{"compound": "W6Mo2Cr", "space_group": "Fmmm", "method": "r2SCAN", "DOS at the Fermi level [per eV per atom]": 0.46}
{"compound": "C16H15N3O6", "space_group": "P1", "method": "r2SCAN+rVV10", "electron effective mass m* [m_e]": 11.00}
{"compound": "ScOCl", "space_group": "Pmmn", "method": "r2SCAN+rVV10", "principal component of the electric field gradient at the scandium site [×10²¹ V/m²]": 2.20, "EFG asymmetry parameter η at the Sc site": 0.73, "magnitude of the Sc quadrupole coupling constant [MHz]": 11.7, "highest-frequency Sc NQR line [MHz]": 2.37, "principal component of the electric field gradient at the oxygen site [×10²¹ V/m²]": -0.23, "EFG asymmetry parameter η at the O site": 0.85}
{"compound": "BaCa4Pd5", "space_group": "P4/mmm", "method": "r2SCAN", "modulus of rigidity [GPa]": 21.7, "Young modulus [GPa]": 57.6, "Poisson's ratio": 0.33, "theoretical density [g/cm^3]": 6.04, "bulk modulus under hydrostatic loading [GPa]": 55.8, "elastic anisotropy index Aᵁ": 0.04}